First-principles data

Sb2SnTe3Se2 (space group P1, No. 1) was studied in rev-vdW-DF2, where its alloy formation enthalpy from the P1 parent compounds Sb2SnSe5 and Sb2SnTe5 equals -10.71 meV per atom.
Within r2SCAN+D3(BJ), Sb2SnTe4Se (space group P1, No. 1) is found to have an alloy formation enthalpy from the P1 parent compounds Sb2SnSe5 and Sb2SnTe5 of -11.02 meV per atom.